First-principles data

V$_3$Sn (100)/magnesium tantalate (101) contact
functional: r2SCAN+rVV10 with HSE06 band edges
remark: this method failed a lab check: a barrier's change between two metals on one substrate
n-type barrier height: 0.53 eV
p-type barrier height: 3.92 eV

HoHg (111)/nickel titanate (0001) contact
functional: r2SCAN+rVV10 with HSE06 band edges
remark: this method failed a lab check: a barrier's change between two metals on one substrate; 4f levels left out
n-type barrier height: 0.88 eV
p-type barrier height: 3.29 eV

MgAu on top of germanium (100)
functional: r2SCAN with HSE06 band edges
remark: this method failed its lab check
n-type barrier height: 0.54 eV
p-type barrier height: 0.11 eV

ScNi$_2$Ga on top of Ga$_2$AsSb (110)
functional: r2SCAN with HSE06 band edges
remark: this method failed its lab check
n-type barrier height: -0.11 eV
p-type barrier height: 0.52 eV

scandium monosilicide (010)/Cu$_3$AsS$_4$ (010) contact
functional: r2SCAN+rVV10 with HSE06 band edges
remark: this method failed a lab check: a barrier's change between two metals on one substrate
n-type barrier height: 0.50 eV
p-type barrier height: 0.47 eV

iron on top of silicon (110)
functional: r2SCAN with HSE06 band edges
n-type barrier height: 0.47 eV
p-type barrier height: 0.65 eV
measured: Fe on Si: Schottky barrier for electrons 0.65 eV

I4/mcm CuAl2(101) on R-3m NaRhO2(10-14)
functional: r2SCAN+rVV10 with HSE06 band edges
remark: this method failed a lab check: a barrier's change between two metals on one substrate
n-type barrier height: 1.25 eV
p-type barrier height: 2.00 eV

P-62m Pd2Ge(11-21) on R3m GeTe(11-20)
functional: r2SCAN+rVV10 with HSE06 band edges
remark: this method failed a lab check: a barrier's change between two metals on one substrate
n-type barrier height: 0.75 eV